| crystal | space group | theory | density of electronic states g(E) within roughly 0.4 eV on either side of the Fermi level [states/eV per atom] | spin polarisation near the Fermi level [%] | Hill-averaged shear modulus GH [GPa] | Young's modulus (Voigt–Reuss–Hill average) [GPa] | maximum spin magnetic moment on a single atom [μB] | isotropic Poisson ratio (VRH) |
|---|---|---|---|---|---|---|---|---|
| Cr3Co5 | Cmmm, orthorhombic | DFT-PBEsol | 1.286 | -2.65 | 156.1 | 394.6 | 0.213 | 0.264 |